Simulation summary

## Rh2AgSi (space group P4/mmm)
MACE-MPA-0 (machine-learned potential) results
minimum optical phonon frequency ω_min at the Γ point (imaginary modes negative): 84.75 cm^-1

## Au5Ag6Cu (space group Immm, No. 71)
DFT (PBEsol) results
minimum optical phonon frequency ω_min at the Γ point (imaginary modes negative): 53.13 cm^-1